Q: What does GGA-PBEsol give for La2CoCuSb4 (space group P-4m2) (-1.5% biaxial strain in the (001) plane)?
A: The strain normal to the (001) plane is 1.953 %.

Task: estimate the GGA-PBE result for Cr2TeO6 (space group P42/mnm) (+1.5% biaxial strain in the (001) plane) (remark: not the ground state).
Answer: strain normal to the (001) plane -0.850 %